Computed values

1. gaseous Pt(CO)2(thf), name: dicarbonyl(tetrahydrofuran)platinum: ωB97M-V//ωB97X-D3(BJ) positive-ion energy change on relaxing from the neutral's geometry -1.25 eV, energy change on geometry relaxation after vertical electron attachment to the neutral (anion breaks into loosely associated fragments) -0.69 eV